DFT results

vdW-DF2 predicts that C5Nb2Si2Zr (P3m1, #156) has a formation energy of -0.07 eV/atom.

DFT-HSE06 predicts that the gold silver bromide AuAgBr5 (C2/m, #12) (remark: doubtful: it includes the strain energy of another functional's geometry) has a formation energy of -0.24 eV/atom.

optB88-vdW gives Ba2I3Br (P-3m1) a formation energy of -2.34 eV/atom.

PET-OMat-S (machine-learned potential) predicts that intermetallic MgFePd6 (P4/mmm, #123) has a formation energy of -0.30 eV/atom.

DFT-r2SCAN predicts that the barium bismuth phosphide Ba3Bi2P4 (C2/c, #15) has a formation energy of -0.75 eV/atom.

DFT-r2SCAN gives Cd5ZnSTe5 (P3m1) a formation energy of -0.57 eV/atom.

SevenNet-l3i5 (machine-learned potential) predicts that Cd7PbS7Se (R3m) has a formation energy of -0.61 eV/atom.

PET-MAD-S 1.6 (machine-learned potential) predicts that BGa2N4Sc (R3m, #160) has a formation energy of -0.76 eV/atom.

OFR2 gives CCr2Si2Y2 (C2/m, #12) (remark: doubtful: it includes the strain energy of another functional's geometry) a formation energy of -0.60 eV/atom.

DFT (LDA) gives intermetallic Hf2IrGa3 (R-3m, #166) (remark: doubtful: it includes the strain energy of another functional's geometry) a formation energy of -0.58 eV/atom.

DFT-PBEsol predicts that the zinc aluminum tin oxide ZnAl2SnO6 (R3, #146) (R3-ordered, unlike-pair fraction 77%) has a formation energy of -2.34 eV/atom.

DFT (LDA) gives the calcium magnesium oxide Ca2MgO3 (Immm, #71) a formation energy of -3.05 eV/atom.

PET-OMat-S (machine-learned potential) gives Zr2CoRuSi2 (C2/m) a formation energy of -0.84 eV/atom.

SevenNet-0 (machine-learned potential) predicts that AsB2InNP (Pm, #6) has a formation energy of -0.15 eV/atom.

DFT-HSE06 predicts that Li9NO3 (Pm-3m, #221) has a formation energy of -1.31 eV/atom.

DFT (LDA) gives Pd6AlBi (Amm2) (remark: doubtful: it includes the strain energy of another functional's geometry) a formation energy of -0.45 eV/atom.